Calculated properties

r2SCAN predicts that rhombohedral Ti4V7MoO28 in No. 146 has a bulk modulus of 63 GPa.

PBEsol predicts that orthorhombic Ir3Sn4 in No. 62 has a bulk modulus of 145 GPa.

r2SCAN+rVV10 gives triclinic AuSb15Si16Te48 in No. 1 a bulk modulus of 23 GPa.

r2SCAN gives Sr3BiN in P63/mmc a bulk modulus of 33 GPa.

r2SCAN+U predicts that tetragonal iron monoxide in No. 139 has a bulk modulus of 160 GPa. In experiments on FeO (wüstite, Fm-3m), the bulk modulus is 150 GPa (isothermal, diamond-anvil XRD).

r2SCAN gives orthorhombic Y3Ni4Ga4 in No. 71 a bulk modulus of 103 GPa.

r2SCAN gives tetragonal Y2MgCu2 in No. 127 a bulk modulus of 65 GPa.

r2SCAN+rVV10 predicts that hexagonal Ca6GaN5 in No. 193 has a bulk modulus of 81 GPa.